DFT results

We ran PBEsol+DMFT on a (101̄1) slab of hexagonal barium iron hydride (BaFe₂H₆) [P6/mmm] (9.2 Å film) and found that its long-time d-shell moment in the paramagnet (maximum over sites) is 2.545 μB and its max. instantaneous d moment is 2.724 μB.
We ran HSE on Sc4ZnPt7 [C2] (far pair) and found that its N(E) within ~0.4 eV of EF is 0.219 states/eV per atom.
We ran PBEsol+D3(BJ) on Sb substituting for Se (site 1 of 2) in Cu3PS2Se2 [Pmn21] (1 in 8) (remark: doubtful: it includes the strain energy of another functional's geometry) and found that its substitution energy E_sub is 1.35 eV.
When the Cd_Al defect (12-fold site) in tetragonal intermetallic YRhAl₅ [P4/mmm] (10% Cd) is calculated with PBEsol+DMFT, the long-time d-shell moment in the paramagnet (maximum over sites) is 0.015 μB and the max. instantaneous d moment is 1.101 μB.
We ran GGA-PBEsol on monoclinic Sb₂Si₂O₇ [C2/m] (remark: doubtful: it relaxed to a cell whose proportions differ from the given one's by over 8%) and found that its average ε∞ is 4.440 and its zero-frequency electronic refractive index (directional average) is 2.107.
When the Pt_Al defect in CsCl-type PdAl (1 in 16) is calculated with r²SCAN, the N(E) within ~0.4 eV of EF is 0.280 states/eV per atom.
We ran HISS on monoclinic ordered Hg₀.₅Zn₀.₅Se [Cm] and found that its theoretical E_gap is 1.21 eV.
When the Fe_Co defect in cubic barium cobalt platinum oxide (Ba₂CoPtO₆) [Fm3̄m] (1 in 4) is calculated with r²SCAN (remark: not the ground state), the a is 8.020 Å, the ⟨dNN⟩ (dopant site, 6-fold coordination) is 2.009 Å and the relative change in volume per atom is 0.392 %.
We ran LDA on Ta substituting for Mo in A15 Mo3Ge [Pm-3n] (1 in 24) (remark: doubtful: it includes the strain energy of another functional's geometry) and found that its substitution energy E_sub is -0.36 eV.
We ran r²SCAN on a (010)-oriented film of intermetallic Y₃FeAg (about 8 Å thick (on the ordered crystal's own axes), with Zn for the outermost Ag) and found that its N(E) within ~0.2 eV of EF is 1.008 states/eV per atom.
When a (0001) slab of trigonal intermetallic Pt₇Ag₂ [P3̄1m] (6.9 Å film) is calculated with rev-vdW-DF2 (remark: doubtful: it includes the strain energy of another functional's geometry), the E_surf is 1.75 J m⁻².
When the neutral V_Ti defect (site 2 of 2) in hexagonal Ti₄GeC₂P [P6̄m2] (32-atom cell, from the pure elements) is calculated with PET-OMat-S (machine-learned potential), the defect formation enthalpy ΔHf is 4.57 eV.
When monoclinic VTeSe₄ [C2/m] is calculated with HSEsol, the magnetization M is 0.17 μB/atom.
We ran PET-OMat-S (machine-learned potential) on trigonal cesium mercury indium chloride (CsHgInCl₆) [P312] and found that its minimum optical phonon frequency ω_min at the Γ point (imaginary modes negative) is 35.07 cm-1.
We ran GGA-PBEsol on a (0 0 1) slab of tetragonal intermetallic Rh₅Pt₄ [I4/mmm] (5.8 Å film) and found that its work function Φ is 5.39 eV.
When the neutral V_Ga defect (site 3 of 3) in monoclinic indium gallium phosphide (InGa₂P₃) [P2] (24-atom cell, from the pure elements) is calculated with HSE (remark: doubtful: it includes the strain energy of another functional's geometry), the defect formation enthalpy ΔHf is 5.15 eV.
We ran r²SCAN on a (1 0 0) slab of tetragonal ytterbium chromium silicide (YbCr₂Si₂) [I4/mmm] (3.7 Å film) (remark: 4f moments left out) and found that its magnetization M is 1.61 μB/atom.
When the (001) surface of KHgSe [C2/m] (14.5 Å film) is calculated with rSCAN, the valence band maximum below the vacuum level is 3.50 eV.
When a (100)-oriented film of ordered Hf₀.₅Zr₀.₅Zn₂ (about 8 Å thick ({11-20} on the underlying hexagonal axes), with Cd for the outermost Zn) is calculated with r²SCAN, the work function Φ is 4.71 eV.
When a (1 1 0) slab of tetragonal intermetallic TaMo₈ [I4/mmm] (20.0 Å film) is calculated with HSE, the N(E) within ~0.2 eV of EF is 0.521 states/eV per atom.
When a (111) film of Ti6In2N (about 10 Å thick (on the ordered crystal's own axes), with Sc for the outermost In) is calculated with PBEsol+DMFT, the long-time d-shell moment in the paramagnet (maximum over sites) is 0.392 μB, the max. instantaneous d moment is 1.683 μB and the quasi-particle mass in units of the bare band mass is 1.314.
We ran GGA-PBEsol on the (100) surface of SnGe2 [Imma] (8.4 Å film, hydrogen-capped) and found that its electron affinity is 3.76 eV.
We ran LDA on orthorhombic intermetallic Ta₂WMo₂ [Fmm2] and found that its N(E) within ~0.2 eV of EF is 0.559 states/eV per atom.
We ran GGA-PBEsol on the Ag_Pd defect in cubic intermetallic Pd₂NiZn [Fm3̄m] (1 in 16) and found that its N(E) within ~0.4 eV of EF is 1.261 states/eV per atom, its spin polarization ratio near the Fermi energy is -36.18 %, its total spin magnetic moment of the cell is 3.448 μB and its maximum atom-resolved spin moment is 0.400 μB.
When hexagonal intermetallic Mn₅Fe [P6̄m2] is calculated with GGA-PBEsol, the heat of formation is 0.02 eV per atom.
When a neutral Y-on-Mg antisite in MgY4AuZn2 [R-3m] (32-atom cell, from the pure elements) is calculated with WC (remark: doubtful: it includes the strain energy of another functional's geometry), the defect formation enthalpy ΔHf is 0.90 eV.
We ran PBEsol+DMFT on a (100)-oriented film of ordered Mn₂Ga₀.₅Al₀.₅ (about 8 Å thick ({110} on the underlying tetragonal axes)) and found that its theoretical E_gap is 0.00 eV.
When the neutral Nb_Zr defect in orthorhombic intermetallic ZrNbMo [Imma] (36-atom cell, from the pure elements) is calculated with PET-OMat-S (machine-learned potential), the defect formation enthalpy ΔHf is 0.42 eV.
When a (1 1 0) slab of cubic tungsten oxide (WO₂) [Fm3̄m] (3.5 Å film) is calculated with r²SCAN, the work function Φ is 3.90 eV. Measurements on WO2 (P21/c) find a work function of 4.95 eV.
When a (110)-oriented film of intermetallic Zr₄FeAg (about 9 Å thick) is calculated with BEEF-vdW, the N(E) within ~0.2 eV of EF is 1.022 states/eV per atom.
We ran r²SCAN on orthorhombic ordered Si₀.₅Ge₀.₅ [Imm2] and found that its a is 7.842 Å, its lattice parameter b is 7.845 Å and its lattice constant c is 11.09 Å.
We ran r2SCAN+SOC on the neutral V_Pt defect (site 2 of 3) in tetragonal intermetallic Ca₂Pt₄ZnSn₃ [P4̄m2] (30-atom cell) and found that its N(E) within ~0.4 eV of EF is 0.449 states/eV per atom.